Simulation summary

Crystal	Space group	System	Theory	Seebeck coefficient S at T = 900 K and doping concentration 1e+18 cm⁻³ [μV K⁻¹]	Seebeck coefficient S at T = 900 K and doping concentration 1e+19 cm⁻³ [μV K⁻¹]	Seebeck coefficient S at T = 900 K and doping concentration 1e+20 cm⁻³ [μV K⁻¹]	Seebeck coefficient S at T = 900 K and doping concentration 1e+21 cm⁻³ [μV K⁻¹]
Mg5CdO6	C2/m	holes	r2SCAN+SOC	746	548	353	180
CuBSeS	Cc	holes	HSE06+SOC	626	429	248	126